aqueous [Zr(C2O4)(OH)(H2O)4]⁺ ion, pentagonal bipyramidal, singlet, ligand bound by 2 carboxyl O; ligand, in any protonation state: oxalate / B3LYP-D4/C-PCM with no outer waters / O-H bond length of the most positive H: 0.972 Å / zero-point energy: 358.3 kJ/mol / coordination number of Zr: 7
a single Mg adatom on 4H-SiC(0001), with one H on each top Si atom / r2SCAN+rVV10 / distance to the nearest H atom (at the easiest hop's saddle): 3.18 Å / height above the clean surface's outermost atom (at the easiest hop's saddle): 3.16 Å / Bader charge (at the easiest hop's saddle): 0.04 e / magnitude of its Hirshfeld spin moment (at the easiest hop's saddle): 0.00 μB
clean θ-TaN(0001) (Ta-terminated), ordered monolayer of the amine C10H6F17N (R-NH2 → RNH2*, R = 1H,1H,2H,2H-perfluorodecyl), 3.36 molecules/nm², 1 per cell / optB88-vdW on rev-vdW-DF2 geometries (remark: not checked against measurements; the uncoated surface has a lower, rebuilt form) / reaction energy per molecule (from the uncoated surface and the gas, negative if favourable): -2.39 eV
Lu + Ta system (two neutral atoms in free space), b = 0 trajectory on the lowest electronic state found, as a function of relative translational energy / scalar-relativistic PBE0 (remark: not checked against measurements; lacks spin-orbit coupling, which matters here) / distance of closest approach (at 1 eV): 1.955 Å / distance of closest approach (at 3 eV): 1.845 Å / distance of closest approach (at 10 eV): 1.652 Å / distance of closest approach (at 30 eV): 1.442 Å / distance of closest approach (at 100 eV): 1.189 Å
La_Si substitution in the TaN(001)/amorphous SiO2/TaN(001) sandwich containing 4.0 extra O per nm², amorphous SiO2 region, 9.6 Å away from the last atomic plane of the electrode at interface 1, bonded to 4×O, 8.0×10¹³ cm⁻² / r²SCAN (remark: one site in one model; the defect moves or rebonds away from this site) / charge state at the electrode's Fermi level: -1 e / number of Bader electrons that the electrode gains from the defect: -0.40 / Bader charge of the La atom: 2.23 e / length of the La atom's shortest bond, to O: 2.160 Å
a-InGaZnO (In:Ga:Zn = 2:1:1), O atom (of those within 4 Å) whose 1s level changes most at an O vacancy holding one H (charge -1; with two electrons trapped on metals) / r2SCAN ΔSCF (remark: not checked against measurements; a learned potential made the glass; without the cell's charged background, about 0.2 eV higher per unit of positive charge; most sites may ionize in a larger cell; some sites aren't minima in HSE06; some sites include a lasting rearrangement of the glass; most sites are probably less stable than at charge +1) / core-level O 1s binding-energy shift (relative to its element's mean in the defect-free film, mean over the 3 sites where it's bonded to 3 In and 1 Zn): -0.34 eV / core-level O 1s binding-energy shift (relative to its element's mean in the defect-free film, mean over the 5 sites where it's bonded to 1 In, 1 Ga and 1 Zn): -0.32 eV
a-InGaZnO (In:Ga:Zn = 4:1:1), In atom (bonded to 6 O; 3.77 Å from the defect) at interstitial H (charge -1; as a hydroxyl; nearest metals In at 2.6 Å, In at 2.7 Å, In at 2.8 Å, Zn at 3.2 Å and In at 3.2 Å) / LAK on r2SCAN geometries (remark: such values missed their lab check, which had only other elements; a learned potential made the glass; it may ionize in a larger cell; metals trap two of the electrons, and in HSE06 such forms are almost never as stable as charge +1) / quadrupole coupling C_Q of ¹¹⁵In: -157 MHz
reaction Co(Me-amd)2* → Co(CH3NC(CH2)NCH3)(Me-amd)* + H* on Si-terminated CoSi2(111) precovered with 8.1 Cl per nm², 1.49 nm² cell, Me-amd: N,N'-dimethylacetamidinate / r2SCAN+rVV10//rev-vdW-DF2 (remark: the same calculation in rev-vdW-DF2 missed its lab check on clean surfaces' barriers; the surface itself rearranges; may be bound too weakly, as this method favours another spin) / energy of the transition state relative to the gas-phase reactant: 0.71 eV
amorphous Ga-Zn-O with Ga:Zn = 1:1, O atom (bonded to 4 Zn; 2.55 Å from the defect) at an O vacancy holding one H (charge -1; as H on metal; the missing O was bonded to 2 Ga and 2 Zn; nearest metals Ga at 1.1 Å, Ga at 1.7 Å, Zn at 2.3 Å, Zn at 2.4 Å and Zn at 3.5 Å) / LAK on r2SCAN geometries (remark: such values missed their lab check; a learned potential made the glass; metals trap two of the electrons) / quadrupole coupling C_Q of ¹⁷O: -3.10 MHz
a-InGaZnO4 (cooling rate 270 K/ps), O atom (bonded to 2 Ga and 2 Zn; 2.66 Å from the defect) at an O vacancy with one H 3.5 Å away (charge -1; as H on metal; the missing O was bonded to 1 In and 3 Zn; the metals nearest to the vacant site are In at 1.6 Å, In at 1.8 Å, Zn at 2.0 Å, Zn at 3.6 Å and In at 3.9 Å) / r²SCAN (remark: such values missed their lab check; a learned potential made the glass; metals trap two of the electrons, and in HSE06 such forms are almost never as stable as charge +1; includes a lasting rearrangement of the glass; the sign means little, as η is near 1) / quadrupole coupling C_Q of ¹⁷O: -2.58 MHz / field-gradient asymmetry η: 0.96
N2O* dissociating to NO* + N* on Ru(0001) at 3.1 Me-amd/nm², 1.59 nm² cell, Me-amd: N,N'-dimethylacetamidinate / optB88-vdW//rev-vdW-DF2 (remark: not checked against measurements; the layer rearranges into a higher form than its reference, and a lower one may exist) / reaction energy (each species adsorbed separately): -2.24 eV
an extra Zn atom in amorphous Na2Si2O5, charge 0, mean over cells' lowest sites / r2SCAN+rVV10 on r2SCAN geometries (remark: not checked against measurements; a learned potential made the glass) / solution energy (against bulk Zn): 1.36 eV / solution energy (against a free Zn atom): -0.32 eV